DFT results

r2SCAN+rVV10 gives hexagonal YSi2(10-11) on a cubic Si(110) substrate (remark: this method failed a lab check: work of separation) a work of separation per unit area of 1.82 J m⁻².

r2SCAN+rVV10 predicts that SnO2(110) (rutile structure) with a Cd(0001) overlayer has an equilibrium interfacial distance d0 of 2.30 Å.

r²SCAN predicts that the Al host with Hf solute at T = 800 K has a volume change per solute atom of 7.57 Å3.

r2SCAN+rVV10 with HSE06 band edges predicts that Fm-3m KH(100) on Fd-3m Si(100), fit 3 has a hole barrier from KH into Si of -0.925 eV and an electron barrier from Si into KH of 2.47 eV.